r²SCAN on HSE06 geometries predicts that La_{Hf}-V_{O} in ferroelectric orthorhombic hafnium(IV) oxide (charge 0, spin 1/2, on the O site with 3 Hf at a mean 2.10 Å, about C1 symmetry, nucleus: Hf with 7 O at 2.02 to 2.26 Å, 3.5 Å from the atom with the most spin) (remark: the electron may be partly the host's own) has a net spin on the atom (in its Voronoi cell) of 0.008 electrons.
r²SCAN on HSE06 geometries gives Al_{Si}-Y_{Hf} in HfSiO4 (hafnium(IV) silicate) (space group I41/amd, tetragonal) (charge -1, spin 1/2, about Cs symmetry, nucleus: Hf with 8 O at 2.11 to 2.27 Å, 4.27 Å from the atom with the most spin) a net spin on the atom (in its Voronoi cell) of 0.000 electrons.
r²SCAN on HSE06 geometries gives W_{In}-V_{Zn} in InGaZnO4 (indium gallium zinc oxide) (space group P2/m, monoclinic) (Ga and Zn ordered in rows, charge 0, spin 1/2, on the In site with 6 O at a mean 2.19 Å, about C1 symmetry, nucleus: W with 7 O at 1.87 to 2.60 Å, part of the defect and with the most spin) (remark: sensitive to the k-mesh) a net spin on the atom (in its Voronoi cell) of 0.730 electrons.
r²SCAN on HSE06 geometries predicts that vanadium incorporated on the Si sublattice paired with a C interstitial in 4H-carborundum (4H polytype, charge +1, spin 1, on the quasi-cubic site of Si, about C3v symmetry, nucleus: C with 1 C at 1.32 Å and 3 Si at 1.92 Å, 3.07 Å from the atom with the most spin) (remark: the ground state is unsure) has a net spin on the atom (in its Voronoi cell) of 0.091 electrons.
DD-PBE0 on HSE06 geometries predicts that Si_{Ga}-N_{i} in GaN (gallium mononitride) (charge +1, spin 1/2, about Cs symmetry, nucleus: Si with 4 N at 1.69 to 1.78 Å, part of the defect, 2.61 Å from the atom with the most spin) has a net spin on the atom (in its Voronoi cell) of 0.031 electrons.
HSE predicts that La_{Zr}-N_{O} in ordered Hf0.5Zr0.5O2 (space group Pc, monoclinic) (polar orthorhombic phase, Hf and Zr in alternate (001) planes, charge +1, spin 1/2, on the O site with 2 Hf and 2 Zr at a mean 2.19 Å, about C1 symmetry, nucleus: Zr with 6 O at 1.97 to 2.25 Å and 1 N at 2.17 Å, 2.17 Å from the atom with the most spin) has a net spin on the atom (in its Voronoi cell) of -0.007 electrons, a net s spin on the atom (in its PAW sphere) of -0.002 electrons, a net p spin on the atom (in its PAW sphere) of -0.001 electrons and a net d spin on the atom (in its PAW sphere) of -0.006 electrons.
DD-PBE0 on HSE06 geometries gives Si_{Ga}-V_{Ga} in GaP (gallium monophosphide) (charge +1, spin 3/2, about Cs symmetry, nucleus: P with 4 Ga at 2.36 to 2.37 Å, 3.79 Å from the atom with the most spin) (remark: the ground state is unsure) a net spin on the atom (in its Voronoi cell) of 0.050 electrons.
PBEsol on HSE06 geometries predicts that Hf_{La}-V_{O} in A-type lanthanum sesquioxide (charge 0, spin 1/2, on the O site with 4 La at a mean 2.39 Å, about Cs symmetry, nucleus: La with 7 O at 2.37 to 2.78 Å, 3.86 Å from the atom with the most spin) (remark: this charge is never the stable one) has a net spin on the atom (in its Voronoi cell) of 0.045 electrons.
r²SCAN on HSE06 geometries gives the point defect In_{C} in cubic diamond (carbon) (charge 0, spin 1/2, about C3v symmetry, nucleus: C with 4 C at 1.49 to 1.56 Å, 1.49 Å from the atom with the most spin, mean of 3 alike) a net spin on the atom (in its Voronoi cell) of 0.005 electrons.
PBEsol on HSE06 geometries predicts that the point defect Mn_{Sn} in rutile tin(IV) oxide (space group P42/mnm, tetragonal) (charge -1, spin 2, about C2h symmetry, nucleus: Sn with 6 O at 2.06 to 2.10 Å, 3.66 Å from the atom with the most spin, mean of 2 alike) has a net spin on the atom (in its Voronoi cell) of 0.003 electrons.
HSE gives La_{Al}-Cu_{i} in alpha-aluminum(III) oxide (space group R-3c, rhombohedral) (charge +3, spin 1, about C1 symmetry, nucleus: Cu with 6 O at 1.87 to 1.93 Å and 1 Al at 2.27 Å, part of the defect and with the most spin) a net spin on the atom (in its Voronoi cell) of 1.002 electrons, a net s spin on the atom (in its PAW sphere) of -0.010 electrons, a net p spin on the atom (in its PAW sphere) of -0.018 electrons and a net d spin on the atom (in its PAW sphere) of 1.028 electrons.
r²SCAN on HSE06 geometries gives the point defect Co_{Ti} in anatase (titanium(IV) oxide) (charge -2, spin 3/2, about C2 symmetry, nucleus: Ti with 6 O at 1.83 to 2.00 Å, 3.76 Å from the atom with the most spin, mean of 2 alike) a net spin on the atom (in its Voronoi cell) of 0.016 electrons.
PBEsol on HSE06 geometries predicts that Pt_{Si}-Na_{i} in Si (elemental silicon) (charge 0, spin 1/2, about C1 symmetry, nucleus: Si with 4 Si at 2.33 to 2.36 Å, 3.96 Å from the atom with the most spin) (remark: the ground state is unsure) has a net spin on the atom (in its Voronoi cell) of 0.028 electrons.
DD-PBE0 on HSE06 geometries predicts that the point defect Mg_{Ge} in Ge (germanium) (at the measured lattice, charge -1, spin 1/2, about Cs symmetry, nucleus: Ge with 4 Ge at 2.45 Å, 3.89 Å from the atom with the most spin) (remark: not fully relaxed; probably depends on the cell's size; sensitive to the k-mesh) has a net spin on the atom (in its Voronoi cell) of 0.024 electrons.
r²SCAN on HSE06 geometries predicts that Cl on O's site next to Ta on Zr's site in monoclinic ZrO2 (space group P21/c) (charge -1, spin 1/2, on the O site with 3 Zr at a mean 2.09 Å, about C1 symmetry, nucleus: Zr with 6 O at 2.03 to 2.26 Å and 1 Cl at 2.60 Å, 3.64 Å from the atom with the most spin) (remark: this charge is never the stable one) has a net spin on the atom (in its Voronoi cell) of 0.003 electrons.
DD-PBE0 on HSE06 geometries gives Tc on Si's site in zinc-blende SiGe (space group F-43m) (an ordered alloy, charge 0, spin 1/2, about D2d symmetry, nucleus: Ge with 4 Si at 2.40 to 2.41 Å, 6.06 Å from the atom with the most spin, mean of 8 alike) a net spin on the atom (in its Voronoi cell) of -0.001 electrons.